α-aluminium oxide [R$\bar{3}$c], Ni replacing Al (NiAl), charge -2, spin 1/2, about C1 symmetry, nucleus: Al with 6 O at 1.81 to 2.07 Å, 2.76 Å from the atom with the most spin by PBEsol on HSE06 geometries (remark: the sign means little, as η is near 1) -> quadrupole coupling eQVzz/h of ²⁷Al 2.77 MHz
2H-aluminum nitride, Si–Hf defect pair (SiAl–HfAl), charge -1, spin 1/2, about Cs symmetry, nucleus: Al with 4 N at 1.88 to 1.90 Å, 5.29 Å from the atom with the most spin, mean of 2 alike by DD-PBE0 on HSE06 geometries -> quadrupole coupling eQVzz/h of ²⁷Al 1.72 MHz, net spin on the atom (in its Voronoi cell) 0.004 electrons